{"formula": "rhombohedral ordered In0.5Ga0.5S", "sg": "R3m", "case": "two-dimensional (2D) nanosheet, 2 layers", "xc": "PBE+D3(BJ)", "remark": "doubtful", "ionization energy [eV]": 5.7}
{"formula": "cadmium(II) selenide", "case": "thin (10-10)-oriented layer, about 8 Å thick, with S for the outermost Se", "xc": "SCAN", "ionization energy [eV]": 6.2}
{"formula": "SnGe3", "sg": "P3m1", "case": "(11-20) surface, 8.3 Å film, hydrogen-capped", "xc": "DFT (r2SCAN)", "ionization energy [eV]": 4.8}
{"formula": "rhombohedral HfSiC2", "sg": "R3m", "case": "(11-20) surface plane, 8.3 Å film", "xc": "HSE06@PBE", "ionization energy [eV]": 4.2}
{"formula": "rhombohedral MoSTe", "sg": "R3m", "case": "two-dimensional (2D) nanosheet, 2 layers", "xc": "PBE+D3(BJ)", "remark": "doubtful", "ionization energy [eV]": 3.4}
{"formula": "trigonal ordered In0.5Ga0.5Se", "sg": "P-3m1", "case": "two-dimensional (2D) nanosheet, 1 layer", "xc": "HSE06@PBE", "remark": "doubtful", "ionization energy [eV]": 6.5}
{"formula": "yttrium(III) nitride", "case": "thin (001)-oriented layer, about 15 Å thick, with La for the outermost Y", "xc": "PBE0@PBE", "remark": "doubtful", "ionization energy [eV]": 3.0}
{"formula": "Ba2CaF6", "sg": "P-3m1", "case": "(11-20) surface, 6.3 Å film", "xc": "DFT (PBEsol)", "ionization energy [eV]": 6.3}
{"formula": "tetragonal tin difluoride", "sg": "P41212", "case": "(001) surface plane, 19.3 Å film", "xc": "DFT (PBE)", "ionization energy [eV]": 6.0}
{"formula": "tetragonal In2WO6", "sg": "P42/mnm", "case": "(001) surface plane, 19.3 Å film", "xc": "hybrid DFT (HSE06)", "ionization energy [eV]": 5.6}
{"formula": "trigonal Ga3As2Sb", "sg": "P3m1", "case": "(11-20) surface plane, 4.1 Å film", "xc": "HSEsol", "ionization energy [eV]": 5.6}
{"formula": "antifluorite disodium telluride", "case": "(311) surface plane, 8.7 Å film", "xc": "DFT (PBEsol)", "ionization energy [eV]": 3.9}
{"formula": "tetragonal ordered RbBr0.5I0.5", "sg": "P4/mmm", "case": "(110) surface plane, 7.1 Å film", "xc": "HSE06@PBE", "ionization energy [eV]": 6.5}
{"formula": "2H-WSSe", "case": "two-dimensional (2D) nanosheet, 3 layers", "xc": "DFT (LDA)", "remark": "doubtful", "ionization energy [eV]": 3.6}
{"formula": "trigonal Ge2SbAlSe5", "sg": "P3m1", "case": "two-dimensional (2D) nanosheet, 1 layer", "xc": "hybrid DFT (HSE06)", "remark": "doubtful", "ionization energy [eV]": 5.9}
{"formula": "elemental silicon", "case": "(001) surface plane, 10.9 Å film, hydrogen-capped", "xc": "DFT (PBEsol)", "ionization energy [eV]": 5.0}